First-principles data

When SrNiSn2Pb in Imm2 is calculated with OFR2, the DOS near EF (about ±0.4 eV) is 0.385 states/eV per atom.
We ran PBEsol on Nb_Ag in 2H-Ag (with 2.78% niobium) and found that its DOS near EF (about ±0.4 eV) is 0.387 states/eV per atom.